{"formula": "Y2WC2", "sg": "P42/mnm", "xc": "r2SCAN", "plasma frequency [eV]": 2.33, "Fermi velocity vF (rms) [×10⁵ m/s]": 3.00, "ρ0λ product [×10⁻¹⁶ Ω m²]": 28.6, "smallest principal plasma frequency [eV]": 2.01, "largest intraband plasma frequency [eV]": 2.47, "electrical resistivity times electron mean free path (ρ·λ) for transport along the best axis [×10⁻¹⁶ Ω m²]": 26.1}